Formula  Symmetry  System  Functional  Remark  Result
Ag2CdSiTe4(100) slab  I-42m  15.7 Å film  DFT (r2SCAN)  -  computed band gap Eg 1.04 eV
Li3LaAs2(10-10) slab  P-3m1  11.2 Å film  DFT (r2SCAN)  -  valence band maximum below the vacuum level 4.05 eV
TiNb2Si6  C222  Al substitutional on Si (next to 4 Nb, 9 Si and 1 Ti), 1 in 24  DFT (r2SCAN)  -  density of states within about 0.4 eV of the Fermi energy 0.269 states/eV per atom
CsTl2NbTe4  I-42m  -  PET-OMAD-S (machine-learned potential)  -  enthalpy of formation -0.41 eV per atom
NiCuSb2(10-10) slab  P-3m1  10.5 Å film  DFT (r2SCAN)  -  ⟨dNN⟩ 2.528 Å; film thickness t from the outermost nuclear positions 9.075 Å; shortest interatomic contact 2.478 Å
BaCaNi4Ge2  P-6m2  (11-20) surface, 10.2 Å film  HSE12s  doubtful  density of states within about 0.2 eV of the Fermi energy 0.476 states/eV per atom
In3Ga3Se5Te  P3m1  neutral In on the Ga site (site 2 of 3), 48-atom cell, from the pure elements  HSE06+D3(BJ)  doubtful: it includes the strain energy of another functional's geometry  formation enthalpy 0.01 eV
Zr6MnPb2  P-62m  -  DFT (PBEsol)  -  cell volume per atom 21.4 Å3/atom
SiSn(001) slab  I213  10.7 Å film, hydrogen-capped  DFT (r2SCAN)  -  density of states within about 0.2 eV of the Fermi energy 0.095 states/eV per atom; E_surf with the bulk solid and H2 molecules as reference states 0.001 J m⁻²
Ti3Ge  Pm-3n  neutral Ti-site vacancy, 32-atom cell  DFT (PBEsol)  -  density of states within about 0.4 eV of the Fermi energy 1.329 states/eV per atom
YbTl3  -  slab cut parallel to the (111) plane, about 8 Å thick  hybrid DFT (HSE06)  doubtful  density of states within about 0.2 eV of the Fermi energy 0.494 states/eV per atom
ScRh2Si  I4/mmm  -  optB88-vdW  -  density of states within about 0.2 eV of the Fermi energy 0.297 states/eV per atom; average band velocity magnitude at EF 6.253 10⁵ m/s